{"formula": "LiAtCl6", "sg": "R-3, #148", "xc": "r2SCAN+rVV10", "ρ [g/cm³]": 3.56, "ΔE vs. competing phases [meV atom⁻¹]": -35}
{"formula": "NiZnGe", "sg": "F-43m, #216", "xc": "r²SCAN", "ρ [g/cm³]": 7.47, "ΔE vs. competing phases [meV atom⁻¹]": 48, "cohesive energy Ec [eV per atom]": 3.50, "total density of states (TDOS) at EF [per eV per atom]": 0.42}
{"formula": "Rb2AgAuBr6", "sg": "C2/m", "xc": "r2SCAN+rVV10", "ρ [g/cm³]": 4.97, "ΔE vs. competing phases [meV atom⁻¹]": -10, "cohesive energy Ec [eV per atom]": 2.77}
{"formula": "V2WOs", "sg": "Fm-3m", "xc": "r²SCAN", "ρ [g/cm³]": 14.19, "ΔE vs. competing phases [meV atom⁻¹]": -15, "cohesive energy Ec [eV per atom]": 6.66, "total density of states (TDOS) at EF [per eV per atom]": 0.46}
{"formula": "SnI2", "sg": "Pnma, #62", "xc": "r2SCAN+rVV10", "ρ [g/cm³]": 5.18, "ΔE vs. competing phases [meV atom⁻¹]": 17, "cohesive energy Ec [eV per atom]": 2.63, "measured": "SnI2 (C2/m): density = 5.28 g/cm³ (298 K), cohesive energy = 168 kcal/mol (298 K)"}
{"formula": "Cu2GeTe3", "sg": "Imm2, #44", "xc": "rev-vdW-DF2", "ρ [g/cm³]": 5.94, "ΔE vs. competing phases [meV atom⁻¹]": 21, "total density of states (TDOS) at EF [per eV per atom]": 0.20, "measured": "Cu2GeTe3 (phase not stated): density = 5.92 g/cm³"}
{"formula": "LaNiPb", "sg": "P-6m2, #187", "xc": "r²SCAN", "ρ [g/cm³]": 9.11, "cohesive energy Ec [eV per atom]": 4.25, "total density of states (TDOS) at EF [per eV per atom]": 0.555}
{"formula": "LuSbSe", "sg": "P4/nmm, #129", "xc": "rev-vdW-DF2", "ρ [g/cm³]": 8.56, "ΔE vs. competing phases [meV atom⁻¹]": 41, "total density of states (TDOS) at EF [per eV per atom]": 0.09}
{"formula": "BaInAl3", "sg": "I4mm", "xc": "r²SCAN", "ρ [g/cm³]": 4.41, "ΔE vs. competing phases [meV atom⁻¹]": 15, "cohesive energy Ec [eV per atom]": 3.37, "total density of states (TDOS) at EF [per eV per atom]": 0.24}
{"formula": "Ge2SiC3", "sg": "Cmc21, #36", "xc": "r²SCAN", "ρ [g/cm³]": 5.10, "ΔE vs. competing phases [meV atom⁻¹]": 249, "cohesive energy Ec [eV per atom]": 5.73}
{"formula": "Th2PON", "sg": "Amm2, #38", "xc": "r²SCAN", "ρ [g/cm³]": 8.58, "ΔE vs. competing phases [meV atom⁻¹]": 118, "cohesive energy Ec [eV per atom]": 7.04}
{"formula": "Rb2TeO3", "sg": "C2/m, #12", "xc": "r2SCAN+rVV10", "ρ [g/cm³]": 4.23, "ΔE vs. competing phases [meV atom⁻¹]": 13, "cohesive energy Ec [eV per atom]": 3.76}